hcp Ru Σ13 (31-40)[0001] symmetric tilt grain boundary containing Ta, 1 solute atom per 0.83 nm²; r2SCAN (remark: not checked against measurements; the host has moments that may be an artifact); surface binding energy of the solute relative to a substitutional site in bulk Ru, negative for binding, for the site inherited from the cleaved boundary: -0.31 eV